Calculated properties

compound	space group	case	theory	remark	result
N_Te defect in a free-standing 2H-MoTe$_{2}$ monolayer	-	-	r2SCAN+rVV10	such values missed their lab check	E(+1/0) - E$_{VBM}$ -0.12 eV; E$_{CBM}$ - E(+1/0) 1.29 eV; position of the +1/0 defect transition level relative to E$_{vac}$ -5.20 eV; E(0/-1) - E$_{VBM}$ 0.60 eV; E$_{CBM}$ - E(0/-1) 0.57 eV; position of the 0/-1 defect transition level relative to E$_{vac}$ -4.48 eV
Al$_{3}$Sc	Pm-3m	Fe substituting for Al	DFT-r2SCAN	-	Bader charge on Fe -0.73 e; Fe site moment, m(Fe) 2.50 μB; Ω$_{rel}$ -2.7 Å^3; minimum Fe-Al distance 2.79 Å; minimum Fe-Sc distance 2.91 Å
BrMo$_{3}$S$_{3}$	R-3	r2SCAN structure	r2SCAN+SOC + Boltzmann transport with a constant mean free path	not checked against measurements	transverse Lorentz-force magnetoresistance Δρ/ρ (mean over three axes, B × MFP = 100 T nm) 0.99 %; transverse Lorentz-force magnetoresistance Δρ/ρ (mean over three axes, B × MFP = 1000 T nm) 33 %; longitudinal orbital MR (three-axis average, field × mean free path = 100 T nm) 0.77 %; longitudinal orbital MR (three-axis average, field × mean free path = 1000 T nm) 20 %
Fe on W's site beside a vacancy of S in free-standing monolayer 2H-WS2	-	-	r2SCAN+rVV10	not checked against measurements	formation energy when neutral (from bcc Fe, bcc W and α-S) 5.11 eV
zinc-blende AlAs	F-43m	Ni substituting for Al	r2SCAN with HSE06 band edges	such peaks were too low in GaN; this method missed its lab check on levels	free-to-bound emission peak (radiative electron capture, initial q = 0) 1.01 eV
NiAl(110) slab with Al/Ni termination and a CH$_{3}$C adsorbate layer	-	0.94 nm² cell	r2SCAN+rVV10//rev-vdW-DF2	not checked against measurements	E$_{f}$ per adsorbate at 1.1 nm⁻² (average, referenced to CH$_{4}$(g) and H$_{2}$(g)) 2.25 eV; E$_{f}$ per adsorbate at 2.1 nm⁻² (average, referenced to CH$_{4}$(g) and H$_{2}$(g)) 2.28 eV; E$_{f}$ per adsorbate at 3.2 nm⁻² (average, referenced to CH$_{4}$(g) and H$_{2}$(g)) 2.31 eV; E$_{f}$ per adsorbate at 4.3 nm⁻² (average, referenced to CH$_{4}$(g) and H$_{2}$(g)) 2.35 eV; E$_{f}$ per adsorbate at 5.3 nm⁻² (average, referenced to CH$_{4}$(g) and H$_{2}$(g)) 2.33 eV; E$_{f}$ per adsorbate at 6.4 nm⁻² (average, referenced to CH$_{4}$(g) and H$_{2}$(g)) 2.34 eV
a single Ti adatom on Pt(111)	-	-	DFT-PBEsol	the same calculation in r2SCAN+rVV10 missed its lab check on metal adatoms	E$_{ads}$ (vs. isolated atom, negative = bound) -7.357 eV
CaCu$_{5}$	P6/mmm	(10-10) top surface, current along [0001], single crystal with fully diffuse surfaces	r2SCAN + a Boltzmann size-effect model	not checked against measurements; its bulk resistivity comes from a calculation that missed its lab check	ρ$_{film}$ (5 nm, 295 K) 8.26 micro-ohm cm; ρ$_{film}$ (10 nm, 295 K) 6.16 micro-ohm cm; ρ$_{film}$ (20 nm, 295 K) 4.99 micro-ohm cm
monoclinic HfO2	P21/c	Co on Hf's site, net spin 4 μB at charge -1 and 3 μB at charge -2	HISS	the host also self-traps holes; from an extrapolated curve; such barriers missed their lab check, and real ones can be far lower	hole capture barrier E$_{b}$ (classical, CCD, initial charge state q = -2) 0.51 eV
clean Ru-terminated RuAl(210) surface (CsCl-type structure)	-	primitive surface cell	LAK + Boltzmann transport	the same calculation in r2SCAN missed its lab check on pure metals	complement of the specularity parameter, 1 - p (0 for specular scattering) 0.681; Δρ·d per surface, thick-film limit, averaged over current directions 6.88 μΩ cm nm; resistivity increase due to surface scattering times film thickness, per surface, for thick films carrying current along [001] 1.21 μΩ cm nm; resistivity increase due to surface scattering times film thickness, per surface, for thick films carrying current along [1-20] 12.47 μΩ cm nm; diffuse scattering fraction 1 - p before relaxation (0 for specular scattering) 0.676; surface-scattering contribution to the resistivity–thickness product per surface, thick-film limit, for fully diffuse scattering (p = 0) 10.10 μΩ cm nm
Ge-doped 4H-SiC (P6₃mc, 1.0×10²¹ cm⁻³, 2.08% of Si sites substituted)	-	periodic array of neutral dopants, site beside 4 C (hexagonal), at the undoped r2SCAN lattice, site symmetry 3m, no spin-orbit coupling	HSE06 on r2SCAN geometries	not checked against measurements; another form is close in energy, and other methods may prefer it	free carriers per dopant in the host bands 0.00; calculated HOMO–LUMO gap of the doped supercell over the sampled k-points 3.135 eV
Ru(0001) slab with an ordered (2×2) overlayer of O adatoms in threefold hcp positions (¼ monolayer)	-	surface O atom (bonded to 2 Ru, and to C of the adsorbate; 0.5 Å above the adsorbate-free surface's top heavy atom) beside intact adsorbed hexafluorobutadiene, coverage 0.99 per nm²	r2SCAN+rVV10	at best metastable, as a reacted form is lower; a bond of the surface opens	minimum O–Ru bond length 2.19 Å; largest bond length d(O–Ru) 2.20 Å; d(O–C_ads) 1.35 Å
aqueous cleavage of the As-O bond of As(OH)2-OAs(OH)2 (a cluster model of the native oxide of a III-V compound of As) by H3PO4	-	3 further explicit waters, etchant at 1 mol/L, direct path with no adduct	B3LYP-D4/C-PCM	this method missed its lab check	ΔG at 25 °C from the lower to the upper of the two points defining the ωB97M-V barrier 52.0 kJ mol⁻¹
Mn-doped Σ3 (111)[1-10] coherent twin grain boundary of fcc Cu	-	substituting for Cu, 6.02 solute atoms per nm²	r2SCAN + Landauer transport	this method missed its lab check on pure metals' clean boundaries; the solute hardly binds there; the solute's site lies off the boundary plane; what a magnetic solute adds depends strongly on the functional; may not be converged	spin-up specific resistance 0.0973 fΩ m²; AR_↓ 0.791 fΩ m²
vacancy-compensated Ca-doped Pca2₁ ZrO$_{2}$, Ca on 3.12% of cation sites and vacancies on 1.56% of O sites	-	(111) film at +1% biaxial strain, one quasi-random Zr31CaO63 cell, lowest unconstrained path found for polarization reversal in 32 formula units	r2SCAN+rVV10	not checked against measurements	ferroelectric switching barrier 21.5 meV per formula unit
an O vacancy near the interface of amorphous HfO2 on amorphous InGa3Zn2O8	-	0.7 Å into the amorphous InGa3Zn2O8 from interface 1, at a site bonded to 1 Ga + 1 Hf + 1 Zn	DFT-r2SCAN	one site in one model; a nearby site is lower; a lower state of another sort isn't counted; includes a wider rearrangement of the stack; not converged with the cell's size; a lower structure may be missing; the same calculation in HSE06 missed its lab check	U_eff = E(q+1) + E(q−1) − 2E(q) at q = +1 -1.32 eV
Al on Hf's site in a stack of amorphous HfO2 and amorphous SiO2 between TiN(001) electrodes with 1.7 more O per nm²	-	11.1 Å from the electrode's outer plane at interface 1 (with the amorphous HfO2) and 1.1 Å from the boundary between the oxides, in the amorphous HfO2, at a site bonded to 6 O, 8.6×10¹³ per cm²	LAK	one site in one model; includes a wider rearrangement of the stack; a lone defect's would differ; not checked against measurements	E$_{form}$ at the electrode's E$_{F}$, chemical potentials from fcc Al and hcp Hf 0.16 eV
LaAlO$_{3}$ perovskite	-	(110) film at -2% biaxial strain, space group Imma	r2SCAN+rVV10	not checked against measurements	average length of the bonds to lanthanum 2.624 Å; shortest bond distance involving lanthanum 2.512 Å; ECN of La 11.4; maximum atomic displacement of La relative to its ideal position 0.01 Å; average length of the bonds to aluminum 1.879 Å; shortest bond distance involving aluminum 1.862 Å
amorphous MoO$_{3}$ with 4.1 OH/nm² (model of the native oxide on Mo)	-	reaction SiMe2(NMe2)2 → SiC6H18N2(H)* (in which the surface's O-H bond parts, with what it took from the surface in brackets; SiMe2(NMe2)2 = bis(dimethylamino)dimethylsilane), 1.46 nm² cell, gas at 10 Pa	transition-state theory on r2SCAN+rVV10	this method missed its lab check on sticking probabilities; an electron probably moves on adsorption; no saddle was found; one patch of a glass that a learned potential made; the adsorbed molecule is an ion	base-10 logarithm of the per-site forward rate in s⁻¹ at 250 °C, assuming no reverse reaction 4.3
clean (110)-oriented InAs surface	-	reaction N (adatom) + As (top layer) → N (top layer) + As (adatom) (an adatom's exchange into the top layer), 1.57 nm² cell	r2SCAN+rVV10	-	zero-point correction to the activation barrier (from an intermediate) -0.02 eV; difference in zero-point energy between products and reactants (products minus reactants) -0.01 eV
N$_{4}$Si$_{3}$	P6$_{3}$/m	β-Si3N4-type structure, in uniaxial strain normal to (11-20), lateral lattice held	RPBE	-	true stress at 1.2% tensile strain 4.68 GPa; true stress at 3% tensile strain 11.5 GPa; true stress at 6% tensile strain 22.0 GPa; true stress at 9% tensile strain 31.3 GPa; true stress at 12% tensile strain 39.2 GPa; true stress at 15% tensile strain 45.3 GPa
polar orthorhombic (Pca21) ZrO2 with Y on 6.25% of the cation sites, Sc on 6.25% of the cation sites and compensating vacancies on 3.12% of the O sites	-	stress-free, one quasi-random Zr28Y2Sc2O62 cell, single domain, axis 1 the long one and 3 along the polarization as counted from fluorite	r2SCAN+rVV10	not checked against measurements; a more distorted form of the stress-free polar phase is lower	elastic constant C$_{44}$ 71 GPa; elastic constant C$_{55}$ 66 GPa; elastic constant C$_{66}$ 97 GPa
monoclinic O$_{2}$Zr	P2$_{1}$/c	Rh substituting for Zr, net spin 1 μB at charge -4 and 0 μB at charge -5, in a metastable form at charge -4	DD-r2SCAN + one-dimensional multiphonon theory with HSE06 coupling	one charge is never the lowest (negative U); it has rearranged away from the named sites; a lower electronic state was found; one vibration describes it poorly; the repulsion is overstated; such values missed their lab check badly, and real capture can be far faster	electron capture cross-section σ$_{n}$ at room temperature via direct multiphonon emission, defect charge q = -4 before capture 1.5e-23 cm²
gas-phase dissociation CoCp(CNMe)⁺ → CoCp + CNMe⁺	-	CNMe: methyl isocyanide	ωB97M-V//ωB97X-D3(BJ)	not checked against measurements	reaction energy for dissociation at 0 K 7.24 eV